First-principles data

formula & symmetry & functional & result \\
\hline
TlCaInSe3 & Cmcm, #63 & r2SCAN+rVV10 & Tl 6s PDOS per atom integrated over occupied states 1.9; mean energy of the filled thallium 6s states measured from the valence band edge -4.27 eV; Tl 6p PDOS per atom integrated over occupied states 0.9; In 5s PDOS per atom integrated over occupied states 1.0; mean energy of the filled indium 5s states measured from the valence band edge -6.12 eV; In 5p PDOS per atom integrated over occupied states 1.8 \\
ZnGa5Al4 & C2/m, #12 & DFT-r2SCAN & spectral reflectance R(λ) at 450 nm 86 %; spectral reflectance R(λ) at 550 nm 83 %; spectral reflectance R(λ) at 633 nm 81 %; spectral reflectance R(λ) at 650 nm 81 % \\
HfPd6Te & P4/mmm & DFT-r2SCAN & calculated electronic band gap 0.00 eV \\
CoPuBr6 & C2/m, #12 & r2SCAN+U+rVV10 & distance to the convex hull 37 meV per atom; crystallographic density D_x 5.17 g/cm^3; formation energy with SOC -1.221 eV/atom \\
C20H8N2S4 & P21, #4 & r2SCAN+rVV10 & effective mass of electrons along the crystallographic b axis 1.9 m₀; m_e* at 19° from [10−1] 37 m₀ \\
Bi6CdO4(PO4)4 & P-1 & DFT-r2SCAN & P 3p PDOS per atom integrated over occupied states 1.0; mean energy of the filled phosphorus 3p states measured from the valence band edge -5.05 eV; O 2p PDOS per atom integrated over occupied states 5.0; mean energy of the filled oxygen 2p states measured from the valence band edge -2.76 eV \\
InVSbO6 & C2/c, #15 & r2SCAN+U & magnetization M 0.11 Bohr magnetons per atom \\
H2Te2O3F4 & Fdd2, #43 & r2SCAN+rVV10 & average QTAIM atomic volume of H 1.4 Å^3; average QTAIM atomic volume of Te 16.1 Å^3; average QTAIM atomic volume of O 15.1 Å^3; average QTAIM atomic volume of F 14.9 Å^3 \\
Ca2Pd3AuSi4 & P-4m2, #115 & DFT-r2SCAN & ρλ product along the least favorable axis 15.0 ×10⁻¹⁶ Ω m² \\
RbBeGaBr4 & P21/m, #11 & r2SCAN+rVV10 & electron effective mass m_n* (density of states) 1.1 m₀; conduction-band effective DOS at 300 K 3e+19 cm⁻³; splitting between the lowest and second-lowest conduction bands 0.08 eV; hole mass 1.4 m₀; density of states effective mass of holes 2.6 m₀; VB effective density of states at 300 K 1e+20 cm⁻³ \\
La2PdPt4Ge3 & P-4m2, #115 & DFT-r2SCAN & intraband plasma frequency 4.17 eV; Fermi velocity v_F (rms) 4.79 ×10⁵ m/s; product of resistivity and mean free path 14.6 ×10⁻¹⁶ Ω m²; minimum plasma energy ħω_p 2.63 eV; ω_p,max 4.76 eV; ρλ product along the best axis 11.2 ×10⁻¹⁶ Ω m² \\
Rb2PdWS4 & Fddd, #70 & DFT-HSE06 & calculated electronic band gap 1.66 eV \\